Calculated properties

r2SCAN run on Cs6LaSc(AsO4)4 (#10) finished: net magnetic moment = 0.00 μB per atom
r2SCAN+rVV10 run on Ba2SbH (#129) finished: net magnetic moment = 0.00 μB per atom
HSE06+D3 run on sulvanite Cu3NbS4 (P-43m) finished: net magnetic moment = 0.00 μB per atom
PBE run on Cs2Cu6Au9 (#123) finished: net magnetic moment = 0.00 μB per atom
r2SCAN+rVV10 run on PbThSi2O8 (#119) finished: net magnetic moment = 0.00 μB per atom
r2SCAN+rVV10 run on ThAlSiN (#129) finished: net magnetic moment = 0.00 μB per atom
r2SCAN run on Na4Mg3Sb2O10 (#1) finished: net magnetic moment = 0.00 μB per atom
r2SCAN run on Sr2BeSi2O7 (P-421m) finished: net magnetic moment = 0.00 μB per atom
r2SCAN run on NdRhSn2 (#63) (remark: 4f moments left out) finished: net magnetic moment = 0.00 μB per atom
r2SCAN+rVV10 run on LaRh3Si2 (#74) finished: net magnetic moment = 0.00 μB per atom
r2SCAN run on LaCoCu (#187) finished: net magnetic moment = 0.33 μB per atom
r2SCAN run on BaLaAl4 (#191) finished: net magnetic moment = 0.00 μB per atom
PBE run on Ni9S10 (#164) finished: net magnetic moment = 0.00 μB per atom
PBE run on Th3P4-type Pa3As4 finished: net magnetic moment = 0.00 μB per atom
r2SCAN run on CaMgS2 (#166) finished: net magnetic moment = 0.00 μB per atom
r2SCAN run on BaZn2Si2O7 (Cmcm) finished: net magnetic moment = 0.00 μB per atom